r²SCAN+rVV10 gives YMnTe4 (P4/nmm) a smallest principal plasma frequency ħω_p of 0.03 eV, a ratio of the second-largest to the largest principal plasma energy of 1, a flat-surface solar absorptance of 50 %, a T_vis (daylight, 10 nm thick film) of 70 %, a Q_LSP (−ε′/ε″) at 633 nm of 0.00 and a R(633 nm) of 43 %.

derived from AMSET without the carriers' screening of phonons (r²SCAN's bands fitted to HSE06's, with spin-orbit coupling), and from the phonons' Boltzmann equation (r²SCAN) predicts that Cs2Zn3Se4 (Ibam) (temperature: 900, bands: hse06, carriers: electrons, doping: 19) has a figure of merit zT at 900 K and optimal electron doping, with κl scaled from its 300 K value of 0.47.

r2SCAN gives the (310) surface of AuSi2As2P (Cmc21) a surface formation energy of 0.5 J m-2.

r2SCAN predicts that the (510) surface plane of Ti5N2 (C2/c) has a WF of 4.1 eV.

r2SCAN predicts that V7S13 (R3) (remark: the magnetic order is undecided) has a maximum on-site magnetic moment of 1.91 Bohr magnetons, a Js of 0.00 T and a lowest energy among non-FM spin configurations, referenced to FM of -1 meV per magnetic atom.

r2SCAN gives SrZn2Al2Ge2 (P-3m1) a mass density of 4.48 g/cm³, a signed distance to the hull of all other phases (positive above) of 152 meV per atom, a cohesive energy of the solid of 3.02 eV per atom and a N(EF) of 0.19 per eV per atom.

PBEsol gives ZrNb3Zn (P4mm) a net magnetization of 0.0 μB/atom.

r²SCAN+rVV10 gives Li4C3 (C2/m) an average volume per atom of 10 Å³ per atom.

r²SCAN+rVV10 predicts that the (011) surface of Mn2TeS (Pmn21) has a surface formation energy of 0.5 J m-2.

r²SCAN+U gives Cu3O4 (Cmmm) a heat of formation of -0.5 eV per atom.

Boltzmann equation in PET-MAD, on a structure that the potential relaxed and DFT didn't gives Cu2AlBSe4 (I-4) (temperature: 300) a proportion of lattice thermal conductivity due to interband phonon tunnelling at 300 K (Boltzmann transport, machine-learned interatomic potential) of 2.87 %, a relative weight of the four-phonon channel in the scattering of phonons that carry heat, from MLIP-based Boltzmann transport at 300 K of 9.1 %, a κ-weighted median phonon MFP (MLIP, BTE, 300 K) of 110.6 nm, a 300 K lattice thermal conductivity (LTC) along a from the Peierls–Boltzmann equation using a machine-learned potential of 4.63 W/m-K, a MLIP-based phonon thermal conductivity in the b direction at 300 K from Boltzmann transport theory of 4.63 W/m-K and a κL,c(300 K) from MLIP + phonon BTE of 5.30 W/m-K.

r2SCAN gives Ta9MnFe10Sb10 (Pmm2) a shear modulus of 86 GPa and an elastic modulus of 220 GPa.